Calculated properties

BePbSb2 (beryllium lead antimonide) (space group I-42d, no. 122) (+2% biaxial strain in the (100) plane) was studied in r2SCAN meta-GGA, where its calculated electronic band gap equals 0.00 eV.
Ba2CrSbO6 (space group Fm-3m) was studied in DFT (PBEsol), where its bulk modulus equals 160 GPa.
Na2AuCoO4 (sodium gold cobalt oxide) (space group Cm, no. 8) (+0.75% biaxial strain in the (100) plane) was studied in r2SCAN meta-GGA, where its highest Gamma-point phonon wavenumber of the calculated cell equals 670.3 cm⁻¹, its largest atomic spin magnetic moment equals 1.625 μB, its strain energy Es equals 0.506 meV atom⁻¹ and its average in-plane normal stress (+ tensile, − compressive) equals 0.769 GPa.
Within vdW-DF-C09, VMnSe2 (vanadium manganese selenide) (space group P-4m2, no. 115) is found to have a DOS near EF (about ±0.4 eV) of 0.456 states/eV per atom and a largest atomic spin magnetic moment of 2.108 μB.